{"formula": "Cd3Hg2SeTe4", "sg": "Imm2", "xc": "Stillinger-Weber (force field)", "lowest optical phonon at the zone centre (negative if imaginary) [cm⁻¹]": 35.01}
{"formula": "HfMoZnZr", "sg": "P4mm", "xc": "PBEsol", "lowest optical phonon at the zone centre (negative if imaginary) [cm⁻¹]": 99.08}
{"formula": "MoNb₂V", "sg": "F4̄3m", "xc": "PBEsol", "lowest optical phonon at the zone centre (negative if imaginary) [cm⁻¹]": 198.9}
{"formula": "AuS₂ScSeSn", "sg": "Cmcm", "xc": "PET-MAD-S 1.6 (machine-learned potential)", "lowest optical phonon at the zone centre (negative if imaginary) [cm⁻¹]": -47.95}
{"formula": "Cs₄HITe", "sg": "I4mm", "xc": "PET-OMat-S (machine-learned potential)", "lowest optical phonon at the zone centre (negative if imaginary) [cm⁻¹]": 23.23}
{"formula": "CdS₃Se₂Zn₄", "sg": "I4̄m2", "xc": "PET-OMat-S (machine-learned potential)", "lowest optical phonon at the zone centre (negative if imaginary) [cm⁻¹]": 42.59}
{"formula": "Al3BNP3", "sg": "Cm", "xc": "PET-OMAD-S+D3(BJ) (machine-learned potential)", "lowest optical phonon at the zone centre (negative if imaginary) [cm⁻¹]": 97.36}
{"formula": "Al₂BaZn", "sg": "R3̄m", "xc": "PET-MAD-S 1.6 (machine-learned potential)", "lowest optical phonon at the zone centre (negative if imaginary) [cm⁻¹]": 58.50}
{"formula": "YPdGe2", "sg": "Cmcm", "xc": "PBEsol", "lowest optical phonon at the zone centre (negative if imaginary) [cm⁻¹]": 43.36}
{"formula": "Ba4PtP", "sg": "C2/c", "xc": "PET-OMAD-S (machine-learned potential)", "lowest optical phonon at the zone centre (negative if imaginary) [cm⁻¹]": 30.02}
{"formula": "Sc2NiAl4Si2", "sg": "I4/mmm", "xc": "SevenNet-0 (machine-learned potential)", "lowest optical phonon at the zone centre (negative if imaginary) [cm⁻¹]": 93.43}
{"formula": "Fe₄MnNi", "sg": "Amm2", "xc": "PBEsol", "lowest optical phonon at the zone centre (negative if imaginary) [cm⁻¹]": 120.9}